According to r2SCAN+rVV10, C12H9BrN2O [P-1] has an electron density of states mass of 4.0 m_e, an effective density of conduction states at 300 K of 2e+20 per cm³, a distance to the next conduction band of 0.08 eV, a hole mass of 3.2 m_e, a hole density of states mass of 6.1 m_e and an effective density of valence states at 300 K of 3.8e+20 per cm³. According to r2SCAN+rVV10, C16H20CoN14S2 [P-1, no. 2] has an electron density of states mass of 11 m_e, an effective density of conduction states at 300 K of 9.3e+20 per cm³, a distance to the next conduction band of its spin of 1.59 eV, a distance to the conduction bottom of the other spin of 1.61 eV, a hole density of states mass of 13 m_e and an effective density of valence states at 300 K of 1.2e+21 per cm³. At the r2SCAN+rVV10 level, Ga2Mg2Se5 [P-3m1, no. 164] shows an electron density of states mass of 0.16 m_e, an effective density of conduction states at 300 K of 1.6e+18 per cm³, a distance to the next conduction band of 0.56 eV, a hole mass of 1.8 m_e, a hole density of states mass of 4.4 m_e and an effective density of valence states at 300 K of 2.4e+20 per cm³. According to r2SCAN+U+rVV10, In2MnNaCl5 [Cmc21, no. 36] has an electron density of states mass of 1.6 m_e, an effective density of conduction states at 300 K of 5.3e+19 per cm³, a distance to the next conduction band of its spin of 0.23 eV, a hole mass of 1.7 m_e, a hole density of states mass of 2.3 m_e and an effective density of valence states at 300 K of 8.8e+19 per cm³. At the r2SCAN level, Hf2Na4Ge3O12 [R-3c, no. 167] shows an electron density of states mass of 0.46 m_e, an effective density of conduction states at 300 K of 7.8e+18 per cm³, a distance to the next conduction band of 0.95 eV, a hole mass of 2.9 m_e, a hole density of states mass of 3.0 m_e and an effective density of valence states at 300 K of 1.3e+20 per cm³. At the r2SCAN+U level, FeSeO3F [P21/c, no. 14] shows an electron density of states mass of 21 m_e, an effective density of conduction states at 300 K of 2.4e+21 per cm³, a distance to the next conduction band of its spin of 0.00 eV, a hole mass of 11 m_e, a hole density of states mass of 15 m_e and an effective density of valence states at 300 K of 1.4e+21 per cm³. According to r2SCAN+rVV10, RuTlO3 [R-3, no. 148] has an electron density of states mass of 16 m_e, an effective density of conduction states at 300 K of 1.6e+21 per cm³, a distance to the next conduction band of its spin of 0.19 eV, a hole mass of 0.59 m_e, a hole density of states mass of 0.63 m_e and an effective density of valence states at 300 K of 1.3e+19 per cm³. According to r2SCAN+rVV10, C8H8N6NiS2 [P21/c, no. 14] has an electron density of states mass of 11 m_e, an effective density of conduction states at 300 K of 9.3e+20 per cm³, a distance to the next conduction band of its spin of 0.00 eV, a distance to the conduction bottom of the other spin of 2.07 eV, a hole mass of 4.9 m_e and a hole density of states mass of 5.0 m_e. According to r2SCAN+U, MnFrHP3O10 [C2, no. 5] has an electron density of states mass of 1.6 m_e, an effective density of conduction states at 300 K of 5e+19 per cm³, a distance to the next conduction band of its spin of 2.70 eV, a hole mass of 5.1 m_e, a hole density of states mass of 4.5 m_e and an effective density of valence states at 300 K of 2.4e+20 per cm³. According to r2SCAN+U, CrP3O9 [P21/c, no. 14] has an electron density of states mass of 7.3 m_e, an effective density of conduction states at 300 K of 5e+20 per cm³, a distance to the next conduction band of its spin of 0.01 eV, a hole mass of 13 m_e, a hole density of states mass of 10 m_e and an effective density of valence states at 300 K of 8.3e+20 per cm³. At the r2SCAN+rVV10 level, C10H11N3O4 [P-1, no. 2] shows an electron density of states mass of 10 m_e, an effective density of conduction states at 300 K of 8e+20 per cm³, a distance to the next conduction band of 0.00 eV, a hole mass of 13 m_e, a hole density of states mass of 9.8 m_e and an effective density of valence states at 300 K of 7.7e+20 per cm³. According to r2SCAN+rVV10, Ag2SrTe2 [C2/c, no. 15] has an electron density of states mass of 0.68 m_e, an effective density of conduction states at 300 K of 1.4e+19 per cm³, a distance to the next conduction band of 0.27 eV, a hole mass of 0.55 m_e, a hole density of states mass of 0.77 m_e and an effective density of valence states at 300 K of 1.7e+19 per cm³. At the r2SCAN+rVV10 level, C16H12N2S [P-1, no. 2] shows an electron density of states mass of 5.2 m_e, an effective density of conduction states at 300 K of 3e+20 per cm³, a distance to the next conduction band of 0.17 eV, a hole mass of 10 m_e, a hole density of states mass of 12 m_e and an effective density of valence states at 300 K of 9.8e+20 per cm³. At the r2SCAN level, Sr2Cl2Se2O8 [C2/m, no. 12] shows an electron density of states mass of 4.7 m_e, an effective density of conduction states at 300 K of 2.6e+20 per cm³, a distance to the next conduction band of 2.39 eV, a hole mass of 3.8 m_e, a hole density of states mass of 6.2 m_e and an effective density of valence states at 300 K of 3.9e+20 per cm³. At the r2SCAN+rVV10 level, MgK2P2S6 [P21/c, no. 14] shows an electron density of states mass of 1.7 m_e, an effective density of conduction states at 300 K of 5.4e+19 per cm³, a distance to the next conduction band of 0.10 eV, a hole mass of 1.8 m_e, a hole density of states mass of 4.1 m_e and an effective density of valence states at 300 K of 2.1e+20 per cm³. At the r2SCAN+rVV10 level, TcAgKBr6 [P-31c, no. 163] shows an electron density of states mass of 7.1 m_e, an effective density of conduction states at 300 K of 4.8e+20 per cm³, a distance to the next conduction band of its spin of 0.00 eV, a hole mass of 28 m_e, a hole density of states mass of 18 m_e and an effective density of valence states at 300 K of 2e+21 per cm³. According to r2SCAN, ZnCuYAs2 [P3m1, no. 156] has an electron density of states mass of 1.2 m_e, an effective density of conduction states at 300 K of 3.2e+19 per cm³, a distance to the next conduction band of 1.37 eV, a hole mass of 0.21 m_e, a hole density of states mass of 0.42 m_e and an effective density of valence states at 300 K of 6.9e+18 per cm³. At the r2SCAN+U level, MoTl2Cl2F4 [C2/m, no. 12] shows an electron density of states mass of 13 m_e, an effective density of conduction states at 300 K of 1.2e+21 per cm³, a distance to the next conduction band of its spin of 1.00 eV, a hole mass of 3.0 m_e, a hole density of states mass of 5.6 m_e and an effective density of valence states at 300 K of 3.3e+20 per cm³. At the r2SCAN+U level, Fe3Cr2V(PO4)6 [P1] shows an electron density of states mass of 8.5 m_e, an effective density of conduction states at 300 K of 6.3e+20 per cm³, a distance to the next conduction band of its spin of 0.00 eV, a distance to the conduction bottom of the other spin of 0.01 eV, a hole density of states mass of 16 m_e and an effective density of valence states at 300 K of 1.6e+21 per cm³. According to r2SCAN, BeEuRbF6 [P21/m, no. 11] has an electron density of states mass of 36 m_e, an effective density of conduction states at 300 K of 5.4e+21 per cm³, a distance to the next conduction band of its spin of 3.73 eV and a distance to the next valence band of its spin of 0.01 eV. According to r2SCAN+rVV10, K3DyY2Se6 [C2/m] has an electron density of states mass of 1.4 m_e, an effective density of conduction states at 300 K of 4.1e+19 per cm³, a distance to the next conduction band of 0.37 eV, a hole mass of 0.71 m_e, a hole density of states mass of 1.4 m_e and an effective density of valence states at 300 K of 4.1e+19 per cm³. At the r2SCAN+U level, TaCrCa2O6 [P21/m, no. 11] shows an electron density of states mass of 1.1 m_e, an effective density of conduction states at 300 K of 2.8e+19 per cm³, a distance to the next conduction band of its spin of 0.03 eV, a hole mass of 10 m_e, a hole density of states mass of 18 m_e and an effective density of valence states at 300 K of 1.9e+21 per cm³. According to r2SCAN+U, Ba2Mn(OH)6 [P21/c] has an electron density of states mass of 0.43 m_e, an effective density of conduction states at 300 K of 7.1e+18 per cm³, a distance to the next conduction band of its spin of 1.29 eV, a hole mass of 23 m_e, a hole density of states mass of 12 m_e and an effective density of valence states at 300 K of 1e+21 per cm³. According to r2SCAN+rVV10, Li2CaC2O6 [R-3, no. 148] has an electron density of states mass of 2.3 m_e, an effective density of conduction states at 300 K of 8.9e+19 per cm³, a distance to the next conduction band of 1.20 eV, a hole mass of 4.0 m_e, a hole density of states mass of 13 m_e and an effective density of valence states at 300 K of 1.2e+21 per cm³.